Calculated properties

substrate-free HfO2 film 8 cation layers thick, cut parallel to the (-101) plane of the monoclinic P21/c crystal, 2-by-1 cell, both faces clean by LDA on r2SCAN+rVV10 geometries (remark: not checked against measurements) => surface formation energy (mean of both faces) 1.71 J m⁻², ΔE vs. bulk monoclinic (P21/c) 463.5 meV per cation, absolute vacuum-level difference between the two surfaces 0.00 eV